Within PBEsol, the (11-20) surface of VN (space group P63mc) (5.9 Å film) is found to have a surface energy of 1.73 J/m2.
Ta$_2$BP (space group R$\bar{3}$m) was studied in PBEsol, where its elastic constant C$_{13}$ equals 163.9 GPa, its elastic constant C$_{33}$ equals 345.5 GPa, its elastic constant C$_{44}$ equals 170.9 GPa, its ν (Hill average) equals 0.251, its polycrystalline longitudinal elastic wave velocity v$_l$ equals 5.736 km s⁻¹ and its isotropic aggregate V$_S$ equals 3.307 km s⁻¹.
The (0001) face of Pb$_2$W (space group P6$_2$22) (thickness t = 10.1 Å) was studied in PBE, where its workfunction equals 4.16 eV.
Within PBEsol, the (1 1 0) face of Si (space group Ia$\bar{3}$) (9.3-Å-thick slab passivated with hydrogen) is found to have a CBM depth below vacuum of 4.08 eV.
The (001) surface of KVSe2 (space group C2/c) (5.2 Å film) was studied in optB88-vdW, where its VBM depth below vacuum equals 4.25 eV.
SrPd2BiP (space group I4mm) was studied in r2SCAN+rVV10, where its density of states within about 0.2 eV of the Fermi energy equals 0.422 states/eV per atom.
Within PBE0@PBE, a (11-20) film of Al4PAs2Sb (about 8 Å thick (on the ordered crystal's own axes), with N for the outermost Sb) is found to have a CBM depth below vacuum of 3.40 eV.
SnGeBi$_4$Te$_8$ (space group C2/m) was studied in vdW-DF-C09, where its calculated minimum vertical band gap equals 0.433 eV.
The (1 0 0) face of ordered MgSe$_{0.4}$Te$_{0.6}$ (space group C2/m) (thickness t = 9.2 Å) was studied in PBEsol+D3 (remark: doubtful: it includes the strain energy of another functional's geometry), where its surface energy equals 0.70 J/m2.
Within AM05, a neutral niobium vacancy in NbTiCN (space group P4/mmm) (32-atom host supercell) is found to have a density of states within about 0.4 eV of the Fermi energy of 0.370 states/eV per atom.
Zn$_2$CdPtSc$_2$ (space group Amm2) was studied in PET-OMAD-S (machine-learned potential), where its cell volume per atom equals 17.3 Å³ per atom.
Within rev-vdW-DF2, the (11$\bar{2}$0) face of ordered AlAs$_{0.5}$Sb$_{0.5}$ (space group P3m1) (thickness t = 8.4 Å) is found to have a CBM depth below vacuum of 3.83 eV.
The (1 0 0) face of Ga$_2$In$_2$K (space group I4/mmm) (thickness t = 6.9 Å) was studied in r2SCAN, where its workfunction equals 3.62 eV.
Within PBE+rVV10L, the (1 1 0) face of ordered KBr$_{0.5}$I$_{0.5}$ (space group P4/mmm) (thickness t = 11.9 Å) is found to have a VBM depth below vacuum of 5.26 eV.
Within r2SCAN+D3(BJ), the (1 0 0) face of Ga$_3$PAs$_2$ (space group I$\bar{4}$m2) (thickness t = 4.0 Å) is found to have a calculated minimum vertical band gap of 1.856 eV.
A neutral platinum-on-tin antisite defect in half-Heusler SnPtTi (supercell size: 24 atoms, reference: pure elements) was studied in PBE (remark: doubtful: it includes the strain energy of another functional's geometry), where its ΔE$_f$ equals 2.06 eV.
Within PBE, SnSi$_3$Ge$_3$C (space group Cm) (remark: doubtful: it includes the strain energy of another functional's geometry) is found to have an E$_{mix}$ (ref. SnSi$_3$Ge$_4$ and SnSi$_3$C$_4$, both Cm) of 141.4 meV per atom.
FeCoPt (space group Imm2) was studied in PBEsol, where its cell volume per atom equals 12.4 Å³ per atom.
Substitutional bromine on the sulfur site in a sheet of GaS (1/18 substitution) was studied in HSE06 (remark: doubtful), where its VBM depth below vacuum equals 4.10 eV.
In the lab, SiO2 (amorphous) shows an ionisation energy of 9.4 eV. The (1 1 0) face of orthorhombic tridymite (SiO$_2$) (space group C222$_1$) (thickness t = 13.2 Å) was studied in PBE, where its VBM depth below vacuum equals 6.49 eV.
Within PBE, a nanosheet of VSSe (remark: doubtful) is found to have a net magnetic moment μ of 0.25 μB/atom.
Within MACE-MPA-0 (machine-learned potential), a neutral tungsten-on-tantalum antisite defect in WNbTaC$_3$ (space group I4mm) (supercell size: 30 atoms, reference: pure elements) is found to have a ΔE$_f$ of 1.79 eV.
Within r2SCAN, the (11$\bar{2}$0) face of IrRu (space group R$\bar{3}$m) (thickness t = 4.0 Å) is found to have an average nearest-neighbor distance of 2.520 Å, a film thickness measured between the outermost atomic centers of 2.476 Å and a minimum distance between any two atoms of 2.445 Å.
Within PET-MAD-S 1.6 (machine-learned potential), a neutral tellurium vacancy (next to 6 Ge) in Ge$_2$SbGaTe$_5$ (space group P3m1) (supercell size: 36 atoms, reference: pure elements) (remark: doubtful: it includes the strain energy of another functional's geometry) is found to have a ΔE$_f$ of 1.33 eV.
Within r2SCAN+D3(BJ), a sheet of HfZrS2Se2 (space group Cm) (1 layer) is found to have a hole eff. mass (directional harmonic avg.) of 0.226 m_0.
Within HSE06@PBE, the (0 1 0) face of Ge$_2$N$_2$O (space group Cmc2$_1$) (thickness t = 5.8 Å) is found to have a calculated electronic band gap of 2.72 eV.
InGaSSe (space group R3m) was studied in PET-OMat-S+D3(BJ) (machine-learned potential), where its lowest Γ-point phonon frequency excluding acoustic modes (imaginary reported as negative) equals 18.94 cm⁻¹.
As measured, bulk InLiSe2 (Pna21) has a band gap of 2.86 eV. Within HSE06@PBE, the (0 1 0) face of InLiSe$_2$ (space group Pna2$_1$) (thickness t = 4.2 Å) is found to have a calculated electronic band gap of 3.20 eV.
A neutral Ti vacancy in B2 TiRu (space group Pm-3m) (32-atom cell) was studied in LDA, where its density of states within about 0.4 eV of the Fermi energy equals 0.389 states/eV per atom.
The (1 0 0) face of ε-InAu$_3$ (thickness t = 7.1 Å) was studied in PBE (remark: doubtful: it includes the strain energy of another functional's geometry), where its surface energy equals 0.72 J/m2.
A neutral cadmium vacancy (site 4 of 4) in Cd$_4$MgSTe$_4$ (space group Cm) (supercell size: 30 atoms, reference: pure elements) was studied in PBE+D3(BJ) (remark: doubtful: it includes the strain energy of another functional's geometry), where its ΔE$_f$ equals 2.87 eV.
As substituting for O in LaOH (space group P4/nmm) (1 in 8) was studied in LDA (remark: doubtful: it includes the strain energy of another functional's geometry), where its substitutional energy equals 7.39 eV.